Calculated properties

| formula | space group | case | theory | remark | result | experimental value |
|---|---|---|---|---|---|---|
| Li5NbO4 | Pnma | - | DFT-r2SCAN | - | atomic volume 9 Å3/atom | - |
| HgGa2SnAs4 | I-4 | (100) surface | r²SCAN+rVV10 | - | surface energy γ 0.7 J/m² | - |
| ZrTi3Mo2Fe12 | P-62m | - | DFT-r2SCAN | - | ΔEf -0.1 eV atom⁻¹ | - |
| In2SiO5 | P-1 | - | DFT-r2SCAN | - | magnetic moment per atom 0.0 μB per atom | - |
| Sc2MoN4 | Pmma | - | DFT-r2SCAN | - | atomic volume 13 Å3/atom | - |
| Ta2MoN5 | C2 | - | DFT-r2SCAN | - | atomic volume 13 Å3/atom | - |
| triiron tetraoxide | R-3 | - | r²SCAN+U | - | highest magnetic moment on any atom 3.71 μB; μ_0M_s 0.00 T; energetic preference for ferromagnetism over the lowest-lying alternative ordering -234 meV per magnetic atom | Fe3O4 (Fd-3m): ordered moment 3.82 μB (single crystal, for Fe, 298 K, A (tetrahedral) site, 1.2% Ti, room temperature uncertain); Fe3O4 (spinel, Fd-3m): saturation magnetisation 0.599 T (300 K) |
| CrV2O6 | P42/mnm | - | r²SCAN+U | - | elastic shear modulus 107 GPa; Young's modulus 277 GPa | - |
| Ir2WO6 | Pbcn | (120) surface | DFT-r2SCAN | - | surface energy γ 1.6 J/m² | - |
| (1 1 -1)-oriented V2PdAu2 surface | C2/m | - | DFT-r2SCAN | - | surface energy γ 1.7 J/m² | - |
| (0 0 1)-oriented LiBe2H3(BH4)2 surface | I-4 | - | DFT-r2SCAN | - | surface energy γ 0.1 J/m² | - |
| (1 1 1)-oriented Nb5B2N2 surface | Cmmm | - | DFT-r2SCAN | - | surface energy γ 2.2 J/m² | - |
| YHf3N3 | P6/mmm | - | DFT-r2SCAN | - | magnetic moment per atom 0.1 μB per atom | - |
| Ga3VO7 | R3m | - | DD-r²SCANH with spin-orbit coupling | - | calculated band gap Eg 6.1 eV | - |
| Ni2Al5 | C2/c | - | DFT-r2SCAN | - | magnetic moment per atom 0.0 μB per atom | - |
| (1 1 0)-oriented Ba4Ti3TaO12 surface | P4/mmm | - | DFT-r2SCAN | - | workfunction 1.8 eV | - |
| BaCaSn4 | P-3m1 | - | HSE06 with spin-orbit coupling | - | reciprocal-space spacing of the Weyl points (WPs) closest to the Fermi level with the HSE06 hybrid functional 0.00 Å⁻¹; log10 of the conduction electron concentration in cm⁻³ at 300 K (HSE06) 19.9 | - |
| Li2NiPt6Ga3 | I4/mmm | - | DFT-PBEsol | - | atomic volume 13 Å3/atom | - |
| CuSc2O4 | P212121 | - | DFT-r2SCAN | - | atomic volume 11 Å3/atom | - |
| Sn14Si16Bi5 | P-3 | no spin | DFT-r2SCAN | - | atomic volume 29 Å3/atom | - |
| (2 0 -1)-oriented Fr3RbPt2BiSb3 surface | Pm | - | r²SCAN+rVV10 | may be polar | surface energy γ 0.3 J/m² | - |
| (0 1 3)-oriented LiInSnSe4 surface | I212121 | - | DFT-r2SCAN | - | surface energy γ 0.4 J/m² | - |
| LiCuFeNbO5 | C2 | - | DFT-r2SCAN | - | mass density 4.73 g/cm^3; ΔE vs. competing phases 74 meV per atom; E_coh 5.45 eV atom⁻¹ | - |
| aluminium orthophosphate | I4/m | - | DFT-r2SCAN | - | bulk modulus B0 75 GPa | AlPO4 (phase not stated): bulk modulus 36 GPa |
| LiMn3V2Te6 | P-31m | - | r²SCAN+rVV10 | - | mass density 6.16 g/cm^3; ΔE vs. competing phases 28 meV per atom; E_coh 3.69 eV atom⁻¹; density of states at the Fermi energy 0.55 per eV per atom | - |
| Ti3Mn4Sb | Im-3m | - | DFT-r2SCAN | - | magnetic moment per atom 0.8 μB per atom | - |
| CaHf(BO3)2 | R-3 | - | DFT-r2SCAN | - | bulk modulus B0 125 GPa | - |
| TiAg5Hg | P2/m | - | DFT-r2SCAN | - | atomic volume 18 Å3/atom | - |
| La5Sb4P | C2/m | - | r²SCAN+rVV10 | - | mass density 6.05 g/cm^3; ΔE vs. competing phases 25 meV per atom; E_coh 5.14 eV atom⁻¹; density of states at the Fermi energy 0.08 per eV per atom | - |
| Ti3Ta3Mn6Ge5Si | Pm | - | DFT-r2SCAN | - | ΔEf -0.5 eV atom⁻¹ | - |
| LiCoF4 | P21/c | - | DFT-r2SCAN | - | elastic shear modulus 35 GPa; Young's modulus 89 GPa | - |
| (01-12)-oriented Mg2FeRuO6 surface | R3 | - | r²SCAN+U | may be polar | surface energy γ 1.6 J/m² | - |